non-crystalline InGaZnO4 formed by cooling at 270 kelvin per picosecond, O atom (neighbours Ga at 1.80 Å (which has 3 O), Zn at 1.89 Å (4 O), In at 2.05 Å (6 O); 2.61 Å from the defect) at an O vacancy (charge +1; the missing O was bonded to 2 In and 1 Ga; nearest metals Ga at 1.8 Å, In at 2.0 Å, In at 2.5 Å, Ga at 3.5 Å and In at 3.5 Å) | r2SCAN (remark: a learned potential made the glass; this form is never the stable one in HSE06) | integrated s spin density within the atom's PAW sphere 0.007 electrons | p-orbital spin population in the atom's PAW sphere 0.065 electrons
a-SiO2 surface at a coverage of 4.1 OH/nm², band of the torsion of OH bonded to Si (mixed with the bend of OH bonded to Hf and Si; one mode per cell) at the reacting site before the step O-H* + (O)2HfCl2* → (O)3HfCl* + HCl (earlier: HfCl4 binds at O-H and loses Cl as HCl, then the grafted group loses Cl as HCl to another O-H), lateral cell size 1.5 nm² | rev-vdW-DF2 (remark: not checked against measurements; one small patch, and a learned potential made the glass) | per-cell infrared absorption intensity for light polarized normal to the surface 0.1 km/mol
pristine (-111) facet of m-HfO2, O atom (bonded to C, and to Hf of the surface; O-C 1.27 Å, O-surface Hf 2.19 Å) of intact adsorbed Mo(CO)6, surface coverage 0.76 nm⁻² | HSE06 ΔSCF on r2SCAN+rVV10 geometries (remark: not checked against measurements) | core-level O 1s binding-energy shift (relative to O bonded to C in gaseous hexacarbonylmolybdenum) -3.40 eV